Simulation summary

With r²SCAN on HSE06 geometries, we obtain for C on O's site next to Si on Ga's site in β-Ga2O3 (C2/m) (charge 0, spin 1/2, on the Ga site with 4 O at a mean 1.84 Å and the O site with 3 Ga at a mean 1.87 Å, about C1 symmetry) a total spin population on the C atoms of 0.80 electrons, a total spin population on the Ga atoms of 0.00 electrons, a total spin population on the O atoms of 0.17 electrons and a total spin population on the Si atoms of 0.03 electrons.
Calculations on the carbon–yttrium complex (CO–YHf) in HZO (HfZrO₄) (Pc, no. 7) (ferroelectric orthorhombic phase with alternating (001) planes of Hf and Zr, q = 0, S = 1/2, at the O site neighboring 2 Hf and 2 Zr at 2.19 Å on average, near-C1 symmetry) with r²SCAN on HSE06 geometries (remark: this charge is never the stable one) yield a total spin population on the C atoms of 0.65 electrons, a total spin population on the Hf atoms of 0.07 electrons, a total spin population on the O atoms of 0.24 electrons, a total spin population on the Y atoms of 0.03 electrons and a total spin population on the Zr atoms of 0.01 electrons.
With PBEsol on HSE06 geometries, we obtain for the scandium–vacancy complex (ScSi–VC) in 4H-silicon carbide (4H phase, S = 1/2 center at the C h site and Si k site, net charge 0 e, local symmetry close to Cs) a total spin population on the C atoms of 0.27 electrons, a total spin population on the Sc atoms of 0.16 electrons and a total spin population on the Si atoms of 0.57 electrons.
With r²SCAN on HSE06 geometries, we obtain for the carbon–nitrogen complex (CN–NO) in sinoite (disilicon dinitride oxide) (+1 charge state, S = 1/2, symmetry close to C1) a total spin population on the C atoms of 0.27 electrons, a total spin population on the N atoms of 0.58 electrons, a total spin population on the O atoms of 0.01 electrons and a total spin population on the Si atoms of 0.13 electrons.
With DD-PBE0 on HSE06 geometries, we obtain for vanadium (V, which isn't a vacancy) on C's site in C (Fd-3m) (charge -1, spin 1, about Td symmetry) a total spin population on the C atoms of 0.35 electrons and a total spin population on the V atoms of 1.65 electrons.
With PBEsol on HSE06 geometries, we obtain for the carbon–lanthanum complex (CO–LaHf) in monoclinic hafnium oxide (P2₁/c, no. 14) (net charge 0, electron spin 1/2, host O site with 4 bonds to Hf averaging 2.20 Å, symmetry close to C1) a total spin population on the C atoms of 0.54 electrons, a total spin population on the Hf atoms of 0.09 electrons, a total spin population on the La atoms of 0.03 electrons and a total spin population on the O atoms of 0.34 electrons.